Simulation summary

Crystal  Case  Method  Remark  Result
α-cristobalite SiO2(101) at a hydroxyl coverage of 4.9 nm⁻² (one OH per silanol Si)  reaction Ta-O-H* + ZnEt2 → Ta-O-ZnEt* + C2H6 (next cycle's ligand exchange; following O-H* + TaCl5 → O-TaCl4* + HCl and then O-TaCl4* + H2O → O-TaCl3(OH)* + HCl and then O-TaCl3(OH)* + H2O → O-TaCl2(OH)2* + HCl and then O-TaCl2(OH)2* + H2O → O-TaCl(OH)3* + HCl and then O-TaCl(OH)3* + H2O → O-Ta(OH)4* + HCl; the grafted Ta is bonded to one O and one OH of the surface), 1.63 nm² cell  r2SCAN+rVV10  -  ZPE contribution to Ea (from the adsorbed state) -0.10 eV; change in zero-point energy from the separated reactants to the transition state -0.06 eV; zero-point energy correction to the adsorption energy before reaction 0.04 eV; ZPE correction to the reaction energy from separated reactants to separated products 0.06 eV
beta-Si3N4 (0001) surface bearing 6.0 NH2 and 6.0 NH per nm²  etch step (*N)2(*NH)Si(NH2) + HI(g) → (*N)2(*NH)SiI + NH3(g) (HI replacing NH2), 1.50 nm² cell  r2SCAN+rVV10  the saddle covers only a later part of the step; the saddle may be that of another motion  ΔE_ZPE for the barrier measured from the adsorbed state -0.04 eV
H-ended Ge(111), one H bonded to each top-layer Ge atom  reaction Ge-H* + InMe3 → Ge-InMe2* + CH4 (ligand exchange on a hydrogen-ended surface), 1.25 nm² cell  r2SCAN+rVV10  -  ZPE(TS) − ZPE(adsorbed state) -0.01 eV; ΔE_ZPE of the TS with respect to the separated reactants 0.01 eV; zero-point energy correction to the adsorption energy before reaction 0.02 eV; ZPE correction to the reaction energy, separated reactants → separated products 0.10 eV